First-principles data

We ran DD-PBE0 on HSE06 geometries on the vacancy-F pair (V_Si–F_i) in diamond cubic Si (No. 227) (charge 0, spin 1/2, about Cs symmetry, nucleus: Si with 4 Si at 2.35 to 2.36 Å, 3.72 Å from the atom with the most spin) and found that its local spin population from Voronoi analysis is 0.040 electrons.